First-principles data

compound  symmetry  method  remark  E_f [eV atom⁻¹]
Co3 Cs1 K2 Se6  C2/m, no. 12  DFT (LDA)  -  -0.58
Zn2InNO2  Cmc21  DFT (LDA)  doubtful: it includes the strain energy of another functional's geometry  -1.18
Ca1 Hf1 Pt2 Sn1  I-4m2, no. 119  DFT-r2SCAN  -  -0.92
Ag2 As1 Ni2 P1  P4mm, no. 99  MS-PBEl  doubtful: it includes the strain energy of another functional's geometry  -0.07
Au1 Ga1 Mg4  I422, no. 97  DFT-r2SCAN  -  -0.29
MgSb2  Pna21  r2SCAN+D3(BJ)-ATM  doubtful: it includes the strain energy of another functional's geometry  -0.19
Cu2 Mg1 Ta1  Fm-3m, no. 225  BEEF-vdW  -  0.14
Al1 Au1 Ca1  P4/nmm, no. 129  DFT (LDA)  -  -0.73